Calculated properties

K2BaSnI6 (R3), -1.6% uniaxial strain along [11-20]; DFT (PBEsol); cell volume per atom 47 Å³/atom
Al4Ga3InLa2 (No. 38); DFT (PBEsol); incompressibility 75 GPa
Pd3Pt4Si (No. 139), shear strain of +1.12% between the [110] and [001] directions; r2SCAN meta-GGA; electronic density of states near the Fermi level (within about 0.2 eV) 0.959 states/eV per atom; elastic strain energy 0.445 meV/atom; τ_shear 0.879 GPa
BiCa2CdSb (No. 36), keeping the Ca2MgSbBi lattice; DD-PBE0; theoretical energy band gap 0.5 eV
Mg2O4Si (No. 227), under uniaxial strain of -1.5% in the [111] direction; HSE06+BSE; Eb^exc of the direct-exciton ground state 0.626 eV; BSE refractive index at 589 nm 1.741 [measured: unstrained Mg2O4Si (olivine): refractive index 1.651 (at 589 nm, mean index)]
Co2Fe (No. 15), under uniaxial strain of -1.2% in the [010] direction; vdW-DF2; electronic density of states near the Fermi level (within about 0.2 eV) 0.975 states/eV per atom; near-EF spin polarization -65.79 %; largest atomic spin magnetic moment 2.550 μ_B
ScPt2In (Cmcm); DFT (PBEsol) (remark: without LO-TO splitting); ω_max(Γ) 276 cm⁻¹
Ag4MgP2 (No. 136); DFT (PBEsol); theoretical energy band gap 0.0 eV
Al4AsSb3 (No. 156); DFT (PBEsol); GH 29.57 GPa; Hill-averaged Young's modulus 75.62 GPa; elastic stiffness coefficient c11 99.92 GPa; elastic stiffness coefficient c12 38.56 GPa; elastic stiffness coefficient c13 29.37 GPa
HfMoN2 (P312); DFT (PBEsol); incompressibility 313 GPa
AsAu2Ca2P (No. 8); r2SCAN+SOC; electronic density of states near the Fermi level (within about 0.4 eV) 0.215 states/eV per atom; excess enthalpy over a mechanical mixture of P-6m2 CaAuAs and P-6m2 CaAuP -0.605 meV/atom
Pt5Zn (No. 123); PET-OMat-S (machine-learned potential); incompressibility 218 GPa
Cd4Se5TeZn2 (No. 156), under 2 GPa pressure; DFT (PBEsol); theoretical energy band gap 0.0 eV
AlB2InSb4 (No. 160); GAM; cell volume per atom 26 Å³/atom
YSc2AlN4 (R-3m); r2SCAN meta-GGA; cell volume per atom 11 Å³/atom
AgBMgRh2 (No. 123); AM05; lowest zone-centre optic mode frequency (negative when imaginary) 81.37 cm⁻¹
MgFePt2 (P4/mmm), -0.5% biaxial strain in the (001) plane; EAM (force field) (remark: doubtful: it relaxed to a cell whose proportions differ from the given one's by over 8%); elastic strain energy 0.348 meV/atom; half-trace of the in-plane stress tensor (compression negative) -0.734 GPa
Cl2HRb (No. 140); DFT (PBEsol); cell volume per atom 26 Å³/atom
La2PdZnAs2O2 (P-4m2), +0.8% biaxial strain in the (110) plane; r2SCAN meta-GGA; lowest zone-centre optic mode frequency (negative when imaginary) 50.74 cm⁻¹
CoCuP (No. 129); SOGGA; cell volume per atom 11 Å³/atom
H6Li2O6Pt (No. 147); MACE-MPA-0+D3(BJ) (machine-learned potential); cell volume per atom 7 Å³/atom
S8Ti3Zr (No. 166); OFR2 (remark: doubtful: the gap is so narrow that the bands may be inverted); harmonic mean of the directional hole effective masses 0.261 m0
Ga2In5Sb7 (No. 119); DFT (PBEsol) (remark: without LO-TO splitting); ω_max(Γ) 204 cm⁻¹
GaInS2 (No. 31); DFT (PBEsol) (remark: doubtful: it relaxed to a cell whose proportions differ from the given one's by over 8%); formation energy from the elements -0.6 eV per atom
NbSSe (No. 156); r2SCAN+D3(BJ); theoretical energy band gap 0.0 eV
C2InSnY6 (No. 225); HSE06 hybrid DFT; lowest zone-centre optic mode frequency (negative when imaginary) 63.03 cm⁻¹
Al3BiIn3P5 (No. 156); DFT (PBEsol); electronic density of states near the Fermi level (within about 0.4 eV) 0.164 states/eV per atom; elastic stiffness coefficient c11 93.79 GPa; elastic stiffness coefficient c12 45.81 GPa; elastic stiffness coefficient c13 47.25 GPa; elastic stiffness coefficient c33 108.9 GPa; elastic stiffness coefficient c44 -3.63 GPa
AuIn2PtTi2 (No. 187); r2SCAN meta-GGA; cell volume per atom 18 Å³/atom
Si4CGe3 (Amm2), at 3 GPa; r2SCAN meta-GGA; theoretical energy band gap 0.0 eV
Zr4P2Se3S (Pm); rVV10 (remark: doubtful); electronic density of states near the Fermi level (within about 0.2 eV) 0.378 states/eV per atom
C4NbZr3 (No. 47), keeping the NbTi3C4 lattice; DFT (PBEsol); theoretical energy band gap 0.0 eV
Au2BiCl6Tl (No. 148); HSE06+BSE; Eb^exc of the direct-exciton ground state 0.685 eV; photon energy of the first optically allowed exciton resonance 2.714 eV; BSE refractive index at 589 nm 2.487